compound & case & theory & remark & ΔH_298 with respect to the isolated reactants [kJ/mol] \\
\hline
reactant complex of the gas-phase reaction HfCpCl3 + cyclo[NHSiH2NHSiH2] → Hf(cyclo[NSiH2NHSiH2])CpCl2 + HCl & singlet; second reactant: a molecular model of a silazane ring of two Si; surface modeled: silicon nitride & PBE0-D3(BJ)//ωB97X-D3(BJ) & not checked against measurements; a structure keeps a stray imaginary mode & -60.1 \\
pre-reaction complex in the gas-phase reaction of HfI$_4$ with Si(NH$_2$)(OSiH$_3$)$_3$ to give Hf(NHSi(OSiH$_3$)$_3$)I3 and HI & singlet; second reactant: a molecular model of an amino group on oxide; surface modeled: silicon oxynitride & ωB97M-V//ωB97X-D3(BJ) & not checked against measurements & -128.3 \\
reactant complex of the gas-phase reaction Si(CH3)2(N(CH3)2)2 + Si(NH2)(OSiH3)3 → Si(CH3)2(N(CH3)2)(NHSi(OSiH3)3) + HN(CH3)2 & singlet; second reactant: a molecular model of an amino group on oxide; surface modeled: silicon oxynitride & PBE0-D3(BJ)//ωB97X-D3(BJ) & not checked against measurements & -33.1 \\
reactant complex of the gas-phase ligand exchange Al(CH3CH(CH3)O)(CH3)2 + BH3 → AlH(CH3)2 + BH2OCH(CH3)2 & total electron spin 0 & ωB97M-V//ωB97X-D3(BJ) & not checked against measurements & -122.5 \\
reactant-side complex (gas-phase ligand exchange, AlF$_3$ + SiH$_2$Cl$_2$ → AlClF$_2$ + SiH$_2$ClF) & total electron spin 0 & ωB97M-V//ωB97X-D3(BJ) & not checked against measurements & -59.0 \\
reactant complex (RC) for the insertion reaction CuI + SiH$_2$ → Cu(SiH$_2$I) in the gas phase & total electron spin 0 & PBE0-D3(BJ)//ωB97X-D3(BJ) & not checked against measurements & -182.5 \\
an intermediate of the gas-phase ligand exchange TiBr4 + AlCl3 → TiBr3Cl + AlBrCl2 & singlet, with both the old and the new bonds & r2SCAN-D4//ωB97X-D3(BJ) & not checked against measurements & -46.7 \\
MoO$_2$Br$_2$···SiH(NH$_2$)$_3$ reactant complex on the gas-phase pathway to MoH(O)$_2$Br + SiBr(NH$_2$)$_3$ & singlet; second reactant: a molecular model of a hydride on nitride; surface modeled: silicon nitride & ωB97M-V//ωB97X-D3(BJ) & not checked against measurements & -66.2 \\